MACE-MPA-0 (machine-learned potential) gives cubic AlV2O4 in Fd-3m, no. 227 (+4.5% shear strain between [110] and [001]) an E_strained − E_unstrained of 1.651 meV/atom and a shear stress component of 1.839 GPa. r2SCAN+D3(BJ) gives orthorhombic BeBrCl in Ima2, no. 46 (-1% uniaxial strain along [001]) an E_strained − E_unstrained of 0.128 meV/atom and a uniaxial stress (tension positive) of -0.106 GPa. LDA gives orthorhombic BiCuSCl2 in Cmcm, no. 63 (+2% uniaxial strain along [100]) an E_strained − E_unstrained of 1.097 meV/atom and a uniaxial stress (tension positive) of 0.865 GPa. PBE predicts that HfZr2TiO8 in Pm (-1% biaxial strain in the (010) plane) has an E_strained − E_unstrained of 2.566 meV/atom and a mean in-plane stress (negative in compression) of -3.339 GPa.